First-principles data

When ZnTe (F-43m) is measured, the shear modulus is 23 GPa (polycrystal, 298 K), the Young's modulus is 61.1 GPa and the Poisson's ratio is 0.31.
Task: estimate the LDA result for rock-salt ZnTe (Fm-3m).
Answer: density of states N(E) averaged over approximately EF ± 0.2 eV 0.488 states/eV per atom, mean carrier speed at the Fermi energy 6.917 10⁵ m/s, shear modulus (VRH average) 27.16 GPa, Hill-averaged Young's modulus 72.07 GPa, E − EZB 255.6 meV/atom and isotropic Poisson ratio (VRH) 0.327

Q: What does PBE give for FePd3B2 (Fmm2) (on the lattice of FeNi3B2)?
A: The density of states N(E) averaged over approximately EF ± 0.2 eV is 0.571 states/eV per atom, the near-EF spin polarization is -24.85 % and the highest spin moment of any atom is 1.399 μB.

Task: estimate the WC result for a two-dimensional (2D) nanosheet of ZrSe2 (on the lattice of VSe2).
Answer: density of states N(E) averaged over approximately EF ± 0.2 eV 0.377 states/eV per atom

Task: estimate the PBEsol result for ordered CdS0.5Te0.5 (Pmmn).
Answer: density of states N(E) averaged over approximately EF ± 0.2 eV 0.199 states/eV per atom